First-principles data

| crystal | symmetry | case | method | remark | result |
|---|---|---|---|---|---|
| HfCrCo | Amm2 | - | r2SCAN-L | - | DOS near EF (about ±0.4 eV) 1.109 states/eV per atom |
| TiTa3 | P4/mmm | V_Ti[0], supercell size: 32 atoms | r2SCAN+SOC | - | DOS near EF (about ±0.4 eV) 1.292 states/eV per atom |
| Ta2TiNi3Al18 | C2 | - | r2SCAN | - | volumetric mass density 4.986 g/cm3; mean NN distance 2.649 Å; unit-cell parameter a 8.858 Å; cell length b 11.77 Å; cell parameter along the c axis 7.566 Å; lattice angle β of the conventional cell 115.2 ° |
| ScCoH3 | Cmcm | (100) facet, 3.4-Å-thick slab | r2SCAN | - | electron affinity (EA) 2.54 eV |
| AuCu | Pm-3m | (110) surface, 4.3 Å film | r2SCAN+SOC | - | E_surf 1.19 J/m2 |
| HfIrSn | Pnma | - | SevenNet-l3i5 (machine-learned potential) | - | ΔHf -0.55 eV atom⁻¹ |
| Sr2HfPt4Ge3 | C222 | Co_Pt (site 1 of 3), 1 out of 12 | r2SCAN | - | unit-cell parameter a 6.066 Å; cell length b 6.007 Å; cell parameter along the c axis 10.99 Å; average nearest-neighbor distance at the 4-coordinate dopant site 2.418 Å; change in cell volume per atom -1.305 % |
| HfCrSi | Pnma | (100) facet, 13.3-Å-thick slab | vdW-DF2 | doubtful: it includes the strain energy of another functional's geometry | E_surf 2.44 J/m2 |
| Rb2KNb3O9 | P3m1 | - | SevenNet-0+D3(BJ) (machine-learned potential) | - | volume per atom 13.7 Å³/atom |
| BaMgSiS4 | P21/m | Al_Mg, 1 out of 4 | PBEsol+D3(BJ) | - | M_tot per cell 1 μB; largest on-site spin moment 0.220 μB |
| In2Ti2O7 | C2/m | (110) facet, 15.6-Å-thick slab | MS-B86bl | - | computed bandgap energy 3.28 eV |
| Ca3Pd4Al4 | I-42m | Pt_Pd, 1 out of 12 | LDA | - | DOS near EF (about ±0.4 eV) 0.479 states/eV per atom |
| Cu2HgSiS2Se2 | C2 | B_Si, 1 out of 4 | HSE06 | - | computed width of the largest electronic gap close to EF 1.223 eV; computed highest occupied to lowest unoccupied eigenvalue gap 0.000 eV |
| Ti2TaAlIr4Co8 | Fmm2 | - | GAM | - | DOS near EF (about ±0.4 eV) 1.051 states/eV per atom; spin polarisation of the electronic states near the Fermi level -59.82 %; largest on-site spin moment 1.436 μB |
| Sc2V2GeSi | P4mm | Ga_Ge, 1 out of 4 | r2SCAN+D3(BJ)-ATM | - | substitution energy E_sub 0.95 eV |
| ZrPdAs | P31m | Al_As (next to 3 Pd and 6 Zr), 1 out of 9 | HSE03 | doubtful: the average over energy may be far from the value at the Fermi level itself, and can even change the other way | DOS near EF (about ±0.4 eV) 0.516 states/eV per atom |